Within DFT-PBEsol, Au<sub>4</sub>Al<sub>3</sub> (I4/mmm) is found to have a volume of 16.2 Å³ per atom. Al<sub>3</sub>GaS<sub>4</sub>Te<sub>2</sub> (Cm) was studied in DFT-r2SCAN, where its mean distance from Al to its 4 nearest neighbours equals 2.367 Å. Fe<sub>3</sub>PdC (Pm-3m) was studied in MACE-MPA-0 (machine-learned potential), where its volume equals 11.3 Å³ per atom. MgZrF6 (C2/m) was studied in Hartree-Fock, where its calculated smallest direct gap equals 19.05 eV.